DFT results

Fe in Im-3m, -0.8% biaxial strain in the (001) plane by DFT-PBE => density of states N(E) averaged over approximately EF ± 0.2 eV 0.870 states/eV per atom, mean Fermi speed 4.503 10⁵ m/s, spin polarization around the Fermi energy 44.58 %, largest single-site spin moment (m_max) 2.078 Bohr magnetons [expt.: unstrained Fe (bcc, Im-3m): ordered moment = 2.22 μB (for Fe, polarised neutron diffraction)]
BaSr2Pb3O9 in P-3m1 by DFT-PBEsol (remark: doubtful) => density of states N(E) averaged over approximately EF ± 0.4 eV 0.118 states/eV per atom